Computed values

Task: estimate the r²SCAN result for CdZn2B2O6 (P1).
Answer: nearest neighbours (B–O) 1.36 Å, nearest neighbours (Zn–O) 1.92 Å and nearest neighbours (Cd–O) 2.16 Å

Task: estimate the r2SCAN shifted to the HSE06 gap result for IrCuBa2O6 (I4/m).
Answer: calculated onset above band gap 0.16 eV, onset of direct absorption at 10 per μm 2.10 eV, direct absorption at 589 nm 11 per μm and efficiency of an ideal solar cell 0.5 μm thick by direct absorption 22.1 %

Q: What does r²SCAN give for CaTi4N6 (Cmcm)?
A: The bulk modulus is 215 GPa.

Task: estimate the r2SCAN+U result for CoFrF4 (P-1).
Answer: mean Bader charge (Fr) 0.96 e, mean Bader charge (Co) 1.96 e and mean Bader charge (F) -0.73 e

Q: What does r²SCAN give for RhNi4Mn (C2/m)?
A: The net moment is 1.22 μB/atom.

Q: What does r²SCAN give for Zn3CuPd (Pnma)?
A: The volume is 13.4 Å³/atom.

Q: What does r²SCAN give for Al4Cu8La (I4/mmm)?
A: The colour CIELAB (L*) is 80, the colour CIELAB (a*) is 2, the colour CIELAB (b*) is 1 and the colour CIELAB (C*) is 2.

Task: estimate the r²SCAN result for cubic ZnIn2S4 (Fd-3m).
Answer: energy of formation -0.83 eV/atom

Q: What does r2SCAN+rVV10 give for C5H4BrClCuN (P21/c)?
A: The bulk modulus is 15 GPa.

Task: estimate the r²SCAN result for AgCu5Y6 (Cmmm).
Answer: electrons per atom (filled shells, Y 4d) 2.2, band centre from the Fermi level (filled shells, Y 4d) -1.95 eV, electrons per atom (filled shells, Cu 3d) 9.7, band centre from the Fermi level (filled shells, Cu 3d) -3.12 eV, electrons per atom (filled shells, Ag 4d) 9.7 and band centre from the Fermi level (filled shells, Ag 4d) -5.48 eV

Task: estimate the r²SCAN result for Pt2Pd7CaSr2 (R-3m).
Answer: volume 19.1 Å³/atom

Q: What does r²SCAN give for AgPdHf4 (P4/mmm)?
A: The states at the Fermi level per eV per atom of its element (Hf 5d) is 0.60, the states at the Fermi level per eV per atom of its element (Pd 4d) is 0.37 and the states at the Fermi level per eV per atom of its element (Ag 4d) is 0.056.

Q: What does r2SCAN+rVV10 shifted to the HSE06 gap give for ZrGeF6 (P2/c)?
A: The refractive index at long wavelengths is 1.68, the electronic permittivity is 2.83, the refractive index at 589 nm is 1.71, the birefringence at long wavelengths is 0.053, the birefringence at 589 nm is 0.058 and the Abbe number is 44.

Task: estimate the r2SCAN+U result for PuSrLi2Cl8 (P-1).
Answer: sizes of spin moments (with spin-orbit coupling, Pu) 3.67 μB and net spin moment (with spin-orbit coupling) 3.85 μB per formula unit

Task: estimate the r²SCAN result for Sn4SrK2 (C2/c).
Answer: states at the Fermi level 0.12 per eV per atom

Q: What does r2SCAN+U give for FeLiCs3O4 (Cc)?
A: The energy above hull is 10 meV/atom and the density is 4.71 g/cm³.

Task: estimate the r2SCAN+U result for WNbO4 (Cmmm).
Answer: elastic constant (C44) 43.0 GPa, elastic constant (C55) 135 GPa and elastic constant (C66) 15.4 GPa

Q: What does r²SCAN give for Sn2Pd2Ca (P4/nmm)?
A: The reflectance (450 nm) is 46 %, the reflectance (550 nm) is 67 %, the reflectance (633 nm) is 74 % and the reflectance (650 nm) is 74 %.

Task: estimate the r²SCAN result for ZrNi2Si (Cmcm).
Answer: width of hyperbolic range 0.00 eV and mean interband ε2 from 800 to 2500 nm 30

Task: estimate the r²SCAN result for Ni5GaB (P4/mmm).
Answer: unscreened plasma energy of free electrons 4.25 eV, least unscreened plasma energy over polarisations 4.07 eV, lowest plasmon 17.55 eV, plasmonic quality −ε1/ε2 at 633 nm 0.27, sunlight absorbed by an opaque piece 37 % and daylight through a 10 nm film 18 %

Task: estimate the r²SCAN result for Ir3NiCa2 (R-3m).
Answer: mean interband ε2 from 800 to 2500 nm 54

Q: What does r²SCAN give for Rh4Y3La (R-3m)?
A: The mean Bader basin volume (La) is 20.1 Å³, the mean Bader basin volume (Y) is 14.8 Å³ and the mean Bader basin volume (Rh) is 25.3 Å³.

Task: estimate the r²SCAN result for Al3Ir2NiHf2Sc (Amm2).
Answer: wavelength (dip in reflectance) 600 nm and reflectance (dip in reflectance) 48 %

Q: What does r2SCAN with spin–orbit coupling give for GaIn3O6 (Ia-3)?
A: The valence spin splitting is 0.00 meV, the valence spin splitting coefficient α is 0.00 eV Å, the conduction spin splitting is 0.00 meV and the conduction spin splitting coefficient α is 0.00 eV Å.